DFT results

| crystal | space group | theory | remark | result |
|---|---|---|---|---|
| YVSe₄ | I4₁/a | AM05 | - | softest optical mode frequency at q = 0 (negative if unstable) 31.96 cm-1 |
| LuInN₂ | I4₁/amd | PET-OMAD-S (machine-learned potential) | without LO-TO splitting | highest phonon wavenumber at q = 0 (without LO–TO splitting) 520 cm-1 |